Q: What does DFT (r2SCAN) give for one phosphorus atom captured by a single vacancy in Al (#225) (P next to 12 Al, including the vacancy's formation, P taken from P2 gas) (remark: not checked against measurements)?
A: The heat of solution without zero-point correction is -0.26 eV and the zero-point-corrected energy of solution ΔE_sol is -0.28 eV.

Q: What does HSE06 on r2SCAN geometries give for an O atom (bonded to 1 In, 1 Ga and 2 Zn at 1.88 to 2.37 Å) in a-InGaZnO (In:Ga:Zn = 1:2:1) (defect-free, quenched sample 5) (remark: such values missed their lab check; a learned potential made the glass)?
A: The NQCC C_Q for ¹⁷O is -2.65 MHz.

Q: What does r2SCAN+rVV10 give for the reaction SiH2(NEt2)2 → SiH2(NEt2)* + NEt2* (dissociative adsorption) on bare Ge(100)-p(2×2), buckled-dimer reconstruction (1.28 nm² cell) (remark: crowded by its periodic images)?
A: The transition-state interatomic distance of the Si–Ge bond made in the reaction is 2.51 Å, the transition-state interatomic distance of the N–Ge bond made in the reaction is 2.00 Å, the transition-state interatomic distance of the Si–N bond broken in the reaction is 2.26 Å and the lower-bound estimate of the transition structure's imaginary frequency is 37 1/cm.

Q: What does RPBE//rev-vdW-DF2 give for atomic H coadsorbed with 2.7 preadsorbed CH2CHCH2 per nm² on Mo(321) (1.11 nm² cell) (remark: the same calculation in rev-vdW-DF2 missed its lab check on clean surfaces)?
A: The H2(g)-referenced formation energy is -0.57 eV and the change in adsorption energy relative to the clean surface (positive = weaker binding) is 0.11 eV.

Task: estimate the DFT (r2SCAN) result for Ga-substituted ZnTe (F-43m, Zn-site dopant fraction 6.25%, dopant concentration 1.1×10²¹ cm⁻³) (periodic array of neutral dopants, at the undoped r2SCAN+rVV10 lattice, no spin-orbit coupling) (remark: not checked against measurements; its carriers are neither clearly free nor bound).
Answer: M_tot per dopant 0.91 Bohr magnetons, site-projected magnetic moment of Ga 0.23 Bohr magnetons and magnetic moment on the neighbours of Ga 0.37 Bohr magnetons

Q: What does DD-r2SCAN give for the N_O–Hf_Al center in rhombohedral LaAlO3 (#167) (in its lowest form at each charge) (remark: rough, as the host's stress is far from linear; not checked against measurements)?
A: The lowest principal elastic dipole moment at charge +2 and EF = Ev (positive sign: defect expands the lattice) is 11.1 eV, the elastic dipole P_mid (intermediate eigenvalue, positive for outward expansion of the crystal), charge +2, EF = VBM is 28.6 eV and the maximum principal elastic dipole, charge +2, EF − E_VBM = 0 (positive for expansion) is 35.2 eV.

Task: estimate the hybrid DFT (HSE06) result for the Be_Al–B_Al center in AlN (charge 0, spin 1/2, about C1 symmetry, nucleus: Al with 4 N at 1.88 to 1.93 Å, 4.3 Å from the atom with the most spin) (remark: the isotropic part lacks core polarization).
Answer: smallest-magnitude principal component of A(²⁷Al) 9.03 MHz, intermediate-magnitude principal value of the ²⁷Al hyperfine tensor 9.08 MHz and largest-magnitude principal value of the ²⁷Al hyperfine tensor 17.2 MHz

Q: What does HSE06 on r2SCAN geometries give for a Zn atom (neighbours O at 1.87, 1.95 and 2.16 Å; H at 1.60 Å; nearest metal Zn at 2.61 Å; 1.6 Å from the defect) at an O vacancy holding two H (charge 0; as two H on metals; the missing O was bonded to 1 In and 2 Zn; nearest metals Zn at 2.0 Å, In at 2.1 Å, Zn at 2.3 Å, In at 3.4 Å and In at 3.4 Å) in amorphous In-Zn-O with In:Zn = 2:1 (remark: such values missed their lab check; a learned potential made the glass)?
A: The C_Q(⁶⁷Zn) is -33.0 MHz and the quadrupolar asymmetry parameter ηQ is 0.57.

Task: estimate the PBE0-D3(BJ)//ωB97X-D3(BJ) result for the gas-phase ligand exchange TaBr5 + SiH2I2 → TaBr4I + SiH2BrI (remark: not checked against measurements).
Answer: ΔH_rxn at 298 K 1.8 kJ/mol

Q: What does rev-vdW-DF2 give for the Ru(0001) surface step CH3CH2I(a) → CH2CH2I(a) + H(a) (1.9 MeCp/nm² preadsorbed) (1.59 nm² cell) (remark: the saddle is mainly another motion than the bond's breaking; further bonds break past the saddle)?
A: The length of the breaking C-H bond in the transition state is 1.15 Å, the imaginary frequency of the transition state (magnitude, rigid slab) is 75 1/cm, the Bader charge on the adsorbate in the transition state (net) is -0.11 e and the ΔE_ZPE‡ for the forward reaction is -0.08 eV.

Task: estimate the DFT (PBEsol) result for Mg-doped antipolar orthorhombic Pbca Hf0.5Zr0.5O2 with 6.25% Mg on the cation sites and 3.12% charge-compensating O vacancies on the O sites (clamped to the polar phase's (111) plane at +2% biaxial strain, in its own lowest orientation, one quasi-random Hf15Zr15Mg2O62 cell) (remark: not checked against measurements).
Answer: shortest pseudocubic lattice parameter 5.048 Å, middle pseudocubic lattice parameter 5.123 Å and pseudocubic long-axis length 5.244 Å

Q: What does rev-vdW-DF2 give for solid Cd(C12H28NP2Te2)2 (C12H28NP2Te2 has SMILES CC(C)P(=[Te])(N=P([Te-])(C(C)C)C(C)C)C(C)C) (molecular crystal, space group P-1, 4 formula units per primitive cell)?
A: The average cadmium–tellurium bond length is 2.843 Å, the shortest intermolecular d(C···H) is 2.55 Å, the intermolecular d_min(H···H) is 2.00 Å and the shortest intermolecular d(Te···H) is 2.82 Å.

Q: What does transition-state theory on r2SCAN+rVV10 give for the reaction CH3* + H* → CH4(g) (recombinative desorption) at two top atoms that face each other across a trough (Al-CH3 and Sb-H) on otherwise adsorbate-free AlSb(110) surface (1.61 nm² cell) (remark: this method missed its lab check on barriers)?
A: The log10 k (k in s⁻¹) at 400 °C is 4.8, the log10 k (k in s⁻¹) at 550 °C is 6.2 and the log10 k (k in s⁻¹) at 700 °C is 7.1.

Task: estimate the r2SCAN ΔSCF result for the P_C–Mg_Si center in 4H-SiC (4H polytype, charge -1, on the C site with 4 Si at 1.89 Å and the Si site with 4 C at 1.88 to 1.89 Å, atom: Mg with 4 C at 2.04 to 2.58 Å and 1 P at 2.32 Å, part of the defect) (remark: such values missed their lab check, which had only other elements; the frozen core may make Mg's shifts 10 to 20% too large).
Answer: Mg 2p core-level shift with respect to Mg_Si in the -2 charge state 0.52 eV, Mg 2p BE shift due to initial-state effects, relative to the Mg-on-Si defect at q = -2 0.60 eV and final-state contribution to the Mg 2p core-level shift relative to Mg on the Si site in charge state -2 -0.08 eV

Task: estimate the optB88-vdW//rev-vdW-DF2 result for H2 on NH-precovered Ir(111) (7.8 NH/nm²) (1.03 nm² cell) (remark: the same calculation in rev-vdW-DF2 missed its lab check on clean surfaces; the layer rearranges into a lower form than its reference).
Answer: binding energy to the surface (negative if bound) -0.13 eV and change in adsorption energy relative to the clean surface (positive = weaker binding) -0.07 eV

Q: What does r2SCAN on r2SCAN+rVV10 geometries give for a surface Cu atom (bonded to H and 8 Cu; level with the adsorbate-free surface's top heavy atom) beside reacted SiH3(NiPr2) (split into C6H16NSi (on Cu) and H (on Cu)) on bare Cu(100) (coverage 0.99 per nm²) (remark: other products may be lower)?
A: The ground-state Bader charge of Cu is 0.08 e and the Bader charge of Cu with the core hole (hole charge included) is 0.55 e.

Task: estimate the PBEsol on rescaled r2SCAN geometries result for a free-standing 0.64 nm thick (110) film of HfN (Fm-3m) (4 atomic layers) (remark: functionals differ widely on its moments; a lower magnetic state may have been missed).
Answer: max. site magnetic moment 0.00 Bohr magnetons

Q: What does HSE06 on r2SCAN+rVV10 geometries give for single-layer AlGaSeTe2 with the α-In2Se3 structure, layer sequence Te–Al–Se–Ga–Te from the bottom (relaxed from a polar start, fourfold metal below and sixfold above) (remark: not checked against measurements; the polar form is unstable; another form is lower than the polar one)?
A: The absolute Γ-point VBM position (referenced to the vacuum above) is -5.881 eV and the E_CBM(M) − E_vac (top side) is -4.677 eV.

Task: estimate the r2SCAN+rVV10 on rev-vdW-DF2 geometries result for an ordered monolayer of the phosphonic acid C8H19O3P (R-PO(OH)2 → RPO3H* + H*, R = octyl, H* on a surface anion) on clean α-Al2O3(1-102) surface (4.11 molecules per nm², 1 per cell) (remark: this kind of calculation missed its lab check; such changes were mostly too negative).
Answer: WF shift vs. uncoated substrate (flat-band vacuum-level step) -1.12 eV

Task: estimate the r2SCAN ΔSCF on HSE06 geometries result for a Ga atom (bonded to 3 N at 1.99 to 2.12 Å and 1 Al at 2.76 Å; 1.8 Å from the defect's centre; 3.3 Å into the Al0.25Ga0.75N from the interface at the Ga face (0001) of Al0.25Ga0.75N) at an N vacancy (charge -1; 4.0 Å into the Al0.25Ga0.75N from the interface at the Ga face (0001) of Al0.25Ga0.75N) in a stack of Al2O3 on Al0.25Ga0.75N(0001) (remark: atoms' shifts narrowly missed their lab check; one small model of the interface; the glass has partly ordered).
Answer: Ga 2p binding energy minus its average over interior sites of the Al0.25Ga0.75N without the defect -1.02 eV

Q: What does DD-RSH-CAM give for the Re_Zn defect in ordered Mg0.25Zn0.75Se (#215) (an ordered alloy)?
A: The distance between Re and its nearest neighbor Se in the +3 charge state is 2.35 Å, the magnitude of the Re displacement from its lattice site for defect charge +3 is 0.02 Å, the distance between Re and its nearest neighbor Se in the +2 charge state is 2.38 Å, the magnitude of the Re displacement from its lattice site for defect charge +2 is 0.02 Å, the distance between Re and its nearest neighbor Se in the +1 charge state is 2.48 Å and the magnitude of the Re displacement from its lattice site for defect charge +1 is 0.02 Å.

Q: What does ωB97M-V/C-PCM//B3LYP-D4 give for the wet-etch reaction in which aqueous OH⁻ breaks the Si-Si bond of silicon modeled as a Si(SiH3)(OH)2-SiH3 cluster (1 further explicit water, etchant at 1 mol/L, associative path) (remark: this method missed its lab check; with so few waters the barrier may be far off)?
A: The effective activation Gibbs energy at 25 °C (maximum rise above the lowest preceding minimum, reactants included) is 39.5 kJ/mol and the log10 of the Eyring rate constant per bond (s⁻¹) at 25 °C and 1 M etchant is 5.9.

Task: estimate the r2SCAN + transition-state theory with a kT/h prefactor result for an O vacancy near the interface of HfO2 on Si(001) (2.7 Å into the amorphous HfO2 from interface 1, the upper (001) face of Si against HfO2, total charge +1, reaction: H in the O vacancy → the vacancy + H on a nearby anion) (remark: one path at one site in one model; not checked against measurements).
Answer: log10 of the zero-point-energy-corrected forward reaction frequency in Hz (s⁻¹) at 125 °C -21.1, log10 of the zero-point-energy-corrected forward reaction frequency in Hz (s⁻¹) at 400 °C -6.9, decadic logarithm of the ZPVE-corrected rate constant of the reverse reaction in s⁻¹ at 125 °C 4.7 and decadic logarithm of the ZPVE-corrected rate constant of the reverse reaction in s⁻¹ at 400 °C 8.3

Task: estimate the DFT (r2SCAN) result for SrF2 (Fm-3m) (fluorite-type structure, in tension along [111], other stresses relaxed).
Answer: length of the most stretched Sr–F bond at 0% tensile strain 2.507 Å, length of the most stretched Sr–F bond at 1% tensile strain 2.524 Å, length of the most stretched Sr–F bond at 2.5% tensile strain 2.552 Å, length of the most stretched Sr–F bond at 5% tensile strain 2.604 Å, length of the most stretched Sr–F bond at 7.5% tensile strain 2.663 Å and length of the most stretched Sr–F bond at 10% tensile strain 2.727 Å